## Sb₂Se₂Te, 2D sheet, in-plane uniaxial ε = +2.25%, ⊥ shortest lattice translation
HSE06@PBE results
computed band gap: 1.1 eV

## ordered SrZr₀.₅Ti₀.₅O₃ (Amm2, no. 38), starting from the Amm2 structure
AM05+U results
volume: 13 Å³ per atom

## Al2SeS (P-6m2)
LDA results
hole mass (harmonic mean over directions): 0.478 m_e

## InAl₂Ga₃N₃P₃ (P31m, no. 157), (11-20)-plane biaxial strain: -1.5%
PBE results
lattice constant a: 6.123 Å
lattice constant c: 5.831 Å
density: 4.443 g/cm³
mean distance to the nearest neighbour: 2.081 Å
shortest distance from N to its first shell of neighbours: 1.974 Å
longest distance from N to its first shell of neighbours: 2.011 Å

## ordered Ta₀.₂₅Nb₀.₇₅P (C2/m, no. 12)
PBE results
computed band gap: 0.0 eV

## Sn₃CuAu₂ (Cm, no. 8), (010)-plane biaxial strain: -3%
LDA results
density of states within about 0.4 eV of the Fermi level: 0.359 states/eV per atom

## MnRbAsO₄ (Pnma, no. 62)
PBE+U results
lattice constant a: 9.337 Å
lattice constant b: 5.852 Å
lattice constant c: 10.38 Å

## Al4Te2SeS (P3m1), on the lattice of Ga4Te2SeS
HSE06@PBE results
computed smallest direct gap: 1.555 eV

## Bi₂NiCoIn₂ (R3m, no. 160), uniaxial strain ε = +2.25% along [0001]
LDA results
density of states within about 0.2 eV of the Fermi level: 0.703 states/eV per atom

## MnFePtNi9 (P4mm)
PET-OMat-S (machine-learned potential) results
energy of formation: -0.1 eV per atom

## ordered Sn₀.₅Ge₀.₅ (Imm2, no. 44)
PET-MAD-S 1.6 (machine-learned potential) results
volume: 29 Å³ per atom

## LiBiTeO6 (Imma)
PBEsol results
computed band gap: 0.3 eV

## AlFe₂Mo (I4/mmm, no. 139)
MACE-MPA-0 (machine-learned potential) results
remark: doubtful
bulk modulus: 212 GPa

## LaAlO₃ (lanthanum aluminate) (I4/mcm, no. 140)
HSE06@PBE results
computed band gap: 5.3 eV
measured: LaAlO3 (perovskite): band gap 5.6 eV (d-state bandgap)

## TaSi5C6 (P3m1)
MACE-MPA-0 (machine-learned potential) results
lowest optical phonon at the zone centre (negative if imaginary): 75.45 cm⁻¹

## cubic perovskite calcium hafnate
PBE results
mean electron mass: 0.52 electron masses

## Hg7S5Se2 (I-4m2)
Stillinger-Weber (force field) results
bulk modulus: 63 GPa

## GaSc₂YN₄ (I4/mmm, no. 139)
PBE results
mean electron mass: 0.31 electron masses

## MnP-type NiSi (Pnma), -0.5% biaxial strain in the (001) plane
LDA results
density of states within about 0.2 eV of the Fermi level: 0.255 states/eV per atom

## Ni3Ru4 (I4/mmm)
SCAN results
density of states within about 0.2 eV of the Fermi level: 1.242 states/eV per atom

## HfTe5, sheet
LDA results
work function: 4.7 eV

## Al₅GaAs₆ (Pmm2, no. 25), +3% (001) biaxial strain, out-of-plane dimension fixed
GFN1-xTB (tight binding) results
energy relative to the unstrained cell: 16.17 meV/atom
mean in-plane stress, positive in tension: 3.641 GPa

## TaVO₄ (P-4m2, no. 115)
PBE+U results
hole mass (harmonic mean over directions): 4.308 m_e
largest spin moment on one atom: 1.940 μB

## InGaAl2Sb4 (Pm)
TPSS results
computed band gap: 0.2 eV

## CrMnP₂ (P-3m1, no. 164), in the MnVP₂ lattice
r2SCAN results
computed band gap: 0.0 eV

## cotunnite-type SrH2 (Pnma)
PBEsol results
shear modulus (Hill average): 26.05 GPa
Young's modulus (Hill average): 64.44 GPa
Poisson's ratio (Hill average): 0.237
longitudinal speed of sound in a polycrystal: 4.666 km/s
transverse speed of sound in a polycrystal: 2.739 km/s

## CaMg2Sb2 (P-3m1), +1.5% biaxial strain in the (0001) plane
PBEsol results
remark: doubtful
static permittivity: 17

## CaZrO₃ (calcium zirconate) (P4mm, no. 99)
r2SCAN+rVV10 results
hole mass (harmonic mean over directions): 1.608 m_e

## Cu₆NiPt (P4/mmm, no. 123)
rSCAN results
density of states within about 0.2 eV of the Fermi level: 0.466 states/eV per atom

## Sc₂Eu₂CAs₂ (P-6m2, no. 187)
r2SCAN results
largest spin moment on one atom: 6.459 μB

## ZnPbTe₂ (P-6m2, no. 187)
rev-vdW-DF2 results
volume: 38 Å³ per atom

## VNb (Cmmm, no. 65), +2.25% [100]/[001] shear strain
PBE results
remark: without LO-TO splitting
top optical phonon: 227 cm⁻¹